Computed values

Compound  Case  Method  Remark  Result
the aqueous cleavage of the Sc-O bond of ScCl2(H2O)-OSc(OH)2(H2O) (a cluster model of Sc2O3) by HF2⁻  3 further explicit waters, etchant at 1 mol/L, a path on which the metal first binds the new group  PBE0-D3(BJ)/SMD//B3LYP-D4  this method missed its lab check; includes the metal's uptake of water; the metal may hold too few waters; forms with a further bridge, which can be much lower, were left out  ΔG of INT3 vs. separated reactants (bond intact, new ligand other than H2O on the metal, 25 °C) -108.9 kJ mol⁻¹; Gibbs free energy change at 25 °C on going from the separated reactants to transition state 4 (breaking of the Sc-O bond) -92.6 kJ mol⁻¹; relative free energy of the product complex (PC) at 25 °C, with the sum of the isolated reactants set to zero -112.2 kJ mol⁻¹
Ti-O bond breaking by aqueous H$_{2}$O$_{2}$ in the Ti(OSiH$_{3}$)$_{2}$(OH)-OSiH$_{3}$ cluster model of Ti silicate without splitting the etchant's O-O bond  3 additional explicit water molecules, 1 M etchant, pathway in which the metal first binds the incoming group  ωB97M-V/SMD//B3LYP-D4  this method missed its lab check; includes the metal's uptake of water; the metal may hold too few waters; forms with a further bridge, which can be much lower, were left out  ΔG of INT3 vs. separated reactants (bond intact, new ligand other than H2O on the metal, 25 °C) 13.6 kJ mol⁻¹; Gibbs energy of the fourth intermediate relative to the separated reactants, with the bond whole and a new group other than water on the metal, 25 °C 4.1 kJ mol⁻¹; Gibbs energy of the fifth intermediate relative to the separated reactants (with the bond whole and a new group other than water on the metal, 25 °C) -0.5 kJ/mol; G$_{rel}$ of the 5th TS (Ti-O bond scission, T = 25 °C, referenced to separated reactants) 10.6 kJ mol⁻¹; relative free energy of the product complex (PC) at 25 °C, with the sum of the isolated reactants set to zero 4.1 kJ mol⁻¹
Si-Si scission by HF$_{2}$⁻(aq) (Si model cluster: Si(SiH$_{3}$)(OH)$_{2}$-SiH$_{3}$)  4 additional explicit water molecules, 1 M etchant, associative mechanism  LC-ωPBE-D3(BJ)/SMD//B3LYP-D4  this method missed its lab check  free energy of the third intermediate, with the bond cleaved and a new group attached to the centre, with respect to the isolated reactants at 25 °C 48.5 kJ mol⁻¹; relative free energy of the product complex (PC) at 25 °C, with the sum of the isolated reactants set to zero -89.7 kJ mol⁻¹
Si(NH$_{2}$)$_{3}$-N(SiH$_{3}$)$_{2}$ + H$_{2}$O$_{2}$ (O-O intact) in aqueous solution, Si-N bond cleavage (silicon nitride cluster model)  3 additional explicit water molecules, 1 M etchant, associative mechanism  LC-ωPBE-D3(BJ)/SMD//B3LYP-D4  this method missed its lab check  Gibbs free energy change for forming the third intermediate (adduct) from the isolated reactants at 25 °C -20.9 kJ mol⁻¹; relative free energy of the product complex (PC) at 25 °C, with the sum of the isolated reactants set to zero -20.0 kJ mol⁻¹
acid hydrolysis of the Si–O bond in the SiO$_{2}$ cluster model Si(OH)F$_{2}$-OSiH$_{3}$ by aqueous H$_{3}$O⁺  2 additional explicit water molecules, 1 M etchant, associative mechanism  DLPNO-CCSD(T)/CBS//B3LYP-D4 plus ωB97M-V/SMD solvation  this method missed its lab check; probably too high, as the hydronium must stay beside the bond  Gibbs free energy change for forming the third intermediate (adduct) from the isolated reactants at 25 °C 74.3 kJ mol⁻¹; Gibbs free energy change at 25 °C on going from the separated reactants to transition state 4 (breaking of the Si-O bond) 75.3 kJ mol⁻¹; relative free energy of the product complex (PC) at 25 °C, with the sum of the isolated reactants set to zero 47.8 kJ mol⁻¹
Si–N bond cleavage in water of the SiON model cluster Si(OSiH$_{3}$)$_{2}$(NH$_{2}$)–NHSiH$_{3}$ by HF$_{2}$⁻ accompanied by NH$_{4}$⁺  with 3 extra water molecules treated explicitly, 1 mol L⁻¹ preassembled etchant, via an associative pathway  LC-ωPBE-D3(BJ)/SMD//B3LYP-D4  this method missed its lab check  Gibbs free energy change for forming the third intermediate (adduct) from the isolated reactants at 25 °C -27.6 kJ mol⁻¹; Gibbs free energy change at 25 °C on going from the separated reactants to transition state 4 (breaking of the Si-N bond) 2.0 kJ mol⁻¹; relative free energy of the product complex (PC) at 25 °C, with the sum of the isolated reactants set to zero -43.0 kJ mol⁻¹
Si–O bond cleavage in water of the SiON model cluster Si(NH$_{2}$)$_{3}$–OSiH$_{3}$ by HF$_{2}$⁻ accompanied by NH$_{4}$⁺  with 3 extra water molecules treated explicitly, 1 mol L⁻¹ preassembled etchant, via an associative pathway  LC-ωPBE-D3(BJ)/SMD//B3LYP-D4  this method missed its lab check  Gibbs free energy change for forming the third intermediate (adduct) from the isolated reactants at 25 °C -44.4 kJ mol⁻¹; G$_{TS4}$ − ΣG(isolated reactants) at 25 °C (cleavage of the Si–O bond and transfer of H) 12.2 kJ mol⁻¹; relative free energy of the product complex (PC) at 25 °C, with the sum of the isolated reactants set to zero -30.4 kJ mol⁻¹
Ta–O bond cleavage in TaO(OH)$_{2}$-OTaO(OH)$_{2}$ (a cluster model of Ta$_{2}$O$_{5}$) by HF$_{2}$⁻ in aqueous solution  3 additional explicit water molecules, 1 M etchant, pathway in which the metal first binds the incoming group  ωB97M-V/C-PCM//B3LYP-D4  this method missed its lab check; includes the metal's uptake of water; the metal may hold too few waters; forms with a further bridge, which can be much lower, were left out  ΔG of INT3 vs. separated reactants (bond intact, new ligand other than H2O on the metal, 25 °C) -216.1 kJ mol⁻¹; Gibbs free energy of the fourth transition state (2 H transfers) relative to the separated reactants at 25 °C -155.0 kJ mol⁻¹; Gibbs energy of the fourth intermediate relative to the separated reactants, with the bond whole and a new group other than water on the metal, 25 °C -188.4 kJ mol⁻¹; G$_{rel}$ of the 5th TS (Ta-O bond scission, T = 25 °C, referenced to separated reactants) -135.0 kJ mol⁻¹; relative free energy of the product complex (PC) at 25 °C, with the sum of the isolated reactants set to zero -191.7 kJ mol⁻¹